Calculated properties

perovskite YGaO3 [Pnma], Sn at the Ga position (Sn_Ga), 1 in 8 / AM05 (remark: doubtful: it includes the strain energy of another functional's geometry) / substitution energy E_sub 3.16 eV
Sn3Si13 [Pm] / r2SCAN / calculated HOMO-LUMO gap 0.110 eV
Zr4CN3 [P-1], P at the C position (P_C), 1 in 4 / PBEsol / electronic DOS in a window of about ±0.4 eV centered on the Fermi energy 0.303 states/eV per atom
Mg3Zr4 [I4/mmm] / LDA (remark: doubtful: it includes the strain energy of another functional's geometry) / formation energy 0.00 eV atom⁻¹